Calculated properties

Compound	Space group	Functional	Remark	Result
SrYInTe3	C2/m	HSE06	-	cell volume per atom 34.9 Å³ per atom
NbWO3Cl4	Cm	r²SCAN+rVV10	-	maximum plasma frequency 1.05 eV; plasma frequency anisotropy ωp,max/ωp,mid 1.9
YAl3O6	C2/m	HSE06	-	calculated band-gap energy 6.73 eV
NiGeSe	Pca21	r²SCAN+rVV10	-	cell volume per atom 16.1 Å³ per atom
rhombohedral BiFeO3	R3c	r²SCAN+U	-	ΔEf -1.53 eV atom⁻¹
K3BAs2	C2/c	r2SCAN	-	orientation-averaged dn/dp 18.85 10⁻³ per GPa; maximum stress-optic constant C 89.82 per TPa; maximum M2 (longitudinal acoustic mode) 21.51 10⁻¹⁵ s³/kg; highest value of the Brillouin figure n⁷p²/(ρv) 1452.5 10⁻⁹ m² s/kg
Ti2Re	I4/mmm	r2SCAN	-	ΔEf -0.32 eV atom⁻¹
CrThGeO7	R3m	r2SCAN	without LO-TO splitting	highest phonon wavenumber at q = 0 (without LO–TO splitting) 1003 cm^-1
BaPdAl	P213	PBEsol	-	magnetic moment 0.00 μ_B/atom
CaZrPt	F-43m	PBEsol	-	ΔEf -0.38 eV atom⁻¹
CuAu2Sn3Sb3	R3m	r2SCAN	-	planar-surface αs 21 %; −Re(ε)/Im(ε) at a wavelength of 633 nm 0.99; reflectivity R(λ = 633 nm) 80 %; light transmittance τv of a layer of thickness 10 nm under daylight illumination 14 %; reflectance difference between polarizations at 633 nm 3 points; imaginary part of the interband dielectric function averaged over 800–2500 nm 73.6
LaZnSbO	P4/nmm	r2SCAN	-	calculated band-gap energy 0.20 eV